Simulation summary

With r²SCAN, we obtain for hexagonal CuS (P6_3mc) (+2.4% biaxial strain in the (0001) plane) a min. optical phonon freq. at Γ (imag. as negative) of 21.92 cm-1.
Calculations on tetragonal Zn2Co3Hf (P4/mmm) with GGA-PBEsol yield a min. optical phonon freq. at Γ (imag. as negative) of 99.35 cm-1.
With rVV10, we obtain for hexagonal CdSnSeTe (P6_3mc) (on the lattice of SnZnSeTe) a min. optical phonon freq. at Γ (imag. as negative) of 17.26 cm-1.
Calculations on orthorhombic Pt2Hf2Mg (Immm) with PET-OMat-S (machine-learned potential) yield a min. optical phonon freq. at Γ (imag. as negative) of 77.19 cm-1.
With GGA-PBEsol, we obtain for tetragonal NbGaO4 (I-4m2) a min. optical phonon freq. at Γ (imag. as negative) of 128.8 cm-1, an ε∞ (isotropic average) of 5.431, a mean long-wavelength refractive index of 2.330 and a birefringence n∥ − n⊥ relative to the optic axis of -0.021.
Calculations on A15 AuTa3 with HSE06 yield a min. optical phonon freq. at Γ (imag. as negative) of 80.45 cm-1.
With r²SCAN, we obtain for β-MoSi2 (+1.8% shear strain between [1-100] and [0001]) a min. optical phonon freq. at Γ (imag. as negative) of 199.3 cm-1.
Calculations on palmierite-type Nb2Ba3O8 with r²SCAN yield a min. optical phonon freq. at Γ (imag. as negative) of -48.90 cm-1, an ε∞ (isotropic average) of 3.560, a mean long-wavelength refractive index of 1.887 and a birefringence n∥ − n⊥ relative to the optic axis of 0.031.
Calculations on MgCd2Hg2Te5 (Imm2) with MACE-MPA-0 (machine-learned potential) yield a min. optical phonon freq. at Γ (imag. as negative) of 23.44 cm-1.
Calculations on orthorhombic MnP (Cmcm) with HSE06 yield a min. optical phonon freq. at Γ (imag. as negative) of -220.5 cm-1.
Calculations on hexagonal TaN (P-62m) (-0.8% biaxial strain in the (0001) plane) with GGA-PBEsol yield a min. optical phonon freq. at Γ (imag. as negative) of 149.4 cm-1.
Calculations on rhombohedral VCsCl6 (R-3) with LDA yield a min. optical phonon freq. at Γ (imag. as negative) of 63.79 cm-1.
With GGA-PBEsol, we obtain for BeCd3Te4 (Amm2) a min. optical phonon freq. at Γ (imag. as negative) of 24.15 cm-1, a mean phonon thermal conductivity κph at a temperature of 300 K of 3.579 W/(m K) and a directionally averaged lattice thermal conductivity at 300 K without isotope scattering of 3.640 W/(m K).
Calculations on ZrCo3B (Pm-3m) with r²SCAN yield a min. optical phonon freq. at Γ (imag. as negative) of 127.6 cm-1.
With GGA-PBEsol, we obtain for tetragonal SnHgCu2S4 (I-42m) (+1.5% biaxial strain in the (001) plane) a min. optical phonon freq. at Γ (imag. as negative) of 44.87 cm-1.
With r²SCAN, we obtain for orthorhombic Co2N (Pnnm) (+3.6% shear strain between [001] and [100]) a min. optical phonon freq. at Γ (imag. as negative) of 120.3 cm-1.